First-principles data

* GaAl3O4 [C2], -2% isotropic strain within the (001) plane: HSE12 calculated band gap 3.4 eV
* AlAg2Ti [Fm-3m]: AM05 density of states N(E) averaged over approximately E_F ± 0.2 eV 0.547 states/eV per atom, average v_F 4.123 10⁵ m/s, Hill shear modulus 39.77 GPa, Hill-averaged Young's modulus 108.3 GPa, c11 144.7 GPa, c12 124.3 GPa
* Cl [I-43m]: HSE06+D3 calculated band gap 3.6 eV
* Al8P5As3 [Pm]: DFT-r2SCAN (remark: doubtful) average electron effective mass 0.31 m0
* In4NAs2Sb [R3m]: MACE-MPA-0 (machine-learned potential) V/N 27 Å³/atom
* C2H6Cd [P21/c], at 0.5 gigapascals: vdW-DF average electron effective mass 0.90 m0
* PbAu2Ag [Cmc21], -0.75% isotropic strain within the (100) plane: DFT-HSE06 density of states N(E) averaged over approximately E_F ± 0.2 eV 0.268 states/eV per atom, strain energy per atom 0.030 meV per atom, mean in-plane stress σ_∥ (positive = tensile) -0.107 GPa
* Ag4Nb [I4/m]: DFT-r2SCAN B_0 128 GPa
* AsCl3 [R-3], at 8 gigapascals: DFT (LDA) (remark: doubtful: this method may have relaxed the cell to another structure than the given one; without LO-TO splitting) highest-frequency Γ mode without LO–TO splitting 334 cm⁻¹
* TaNbO5 [P4/nmm]: DFT-PBEsol B_0 119 GPa
* AlAsS2 [P2/c], at 6 gigapascals: SCAN density of states N(E) averaged over approximately E_F ± 0.2 eV 0.146 states/eV per atom
* Pt3PdV6Ta6 [R3]: MACE-MPA-0 (machine-learned potential) (remark: without LO-TO splitting) highest-frequency Γ mode without LO–TO splitting 214 cm⁻¹
* C8H6O2 [P21/c]: rVV10 V/N 10 Å³/atom
* HfBaAs2O8 [P-3m1]: optPBE-vdW V/N 17 Å³/atom
* LaRbS2 [R-3m], fixed RbLaSe2 cell: GW (G0W0@PBEsol) calculated smallest direct gap 4.230 eV
* Al6PtCoRu4 [P4/mmm], -0.5% isotropic strain within the (001) plane: PET-OMat-S (machine-learned potential) V/N 13 Å³/atom
* BiNbO4 [Cmc21], +1% uniaxial strain along [010]: LAK hole eff. mass (directional harmonic avg.) 1.517 m0
* TiMnInC [P63mc]: DFT-r2SCAN V/N 14 Å³/atom
* AuLi2 [I41/amd]: DFT-r2SCAN formation energy per atom -0.4 eV/atom
* Mo4W3 [I4/mmm]: HSEsol V/N 15 Å³/atom
* Al3Ga2InP6 [R3]: DFT-PBEsol softest optical mode frequency at q = 0 (negative if unstable) 80.53 cm⁻¹, average electronic part of the relative permittivity 9.483, directionally averaged long-wavelength refractive index 3.079
* MnN2O2 [P-3m1]: DFT-HSE06 calculated band gap 3.5 eV
* NiBa2As2 [I4/mmm]: PBEsol+SOC density of states N(E) averaged over approximately E_F ± 0.2 eV 0.937 states/eV per atom, highest spin magnetic moment among all atomic sites 0.584 μB, magnitude of the largest atomic orbital magnetic moment 0.038 μB
* MgAgAs-type PtTiGe: optB88-vdW calculated band gap 0.9 eV
* MoHfTi2C4 [C2/m], +0.75% isotropic strain within the (001) plane: DFT-r2SCAN density of states N(E) averaged over approximately E_F ± 0.2 eV 0.322 states/eV per atom, strain energy per atom 2.280 meV per atom, mean in-plane stress σ_∥ (positive = tensile) 4.511 GPa
* AlInScN3 [P3m1], +2.4% strain applied along the [0001] axis: DFT-PBEsol V/N 13 Å³/atom
* SnLi2F6 [R3]: PBEsol+D3 V/N 12 Å³/atom
* Fe2Co3Ga [Cmmm]: PET-OMat-S (machine-learned potential) formation energy per atom -0.1 eV/atom
* SnTiNbS6 [P3m1]: r2SCAN+rVV10 mass per unit volume 4.050 g/cc, mean nearest-neighbor separation 2.488 Å, lattice parameter along the a axis 3.490 Å, unit-cell edge length c 17.56 Å, mean distance d_avg of the 6 nearest atoms from the Nb site 2.498 Å
* AgNCO [P21/m], at 4.5 gigapascals: GLLB-SC (remark: doubtful) hole eff. mass (directional harmonic avg.) 1.347 m0
* GdAgIn [P-62m], on the lattice of GdCuIn: DFT-r2SCAN magnetization M 2.4 Bohr magnetons per atom
* K3MgZn2Sb3O12 [C2]: DFT-PBEsol mass per unit volume 3.470 g/cc, mean nearest-neighbor separation 2.018 Å, lattice parameter along the a axis 18.27 Å, b 7.919 Å, unit-cell edge length c 5.785 Å, β (conventional cell) 108.4 degrees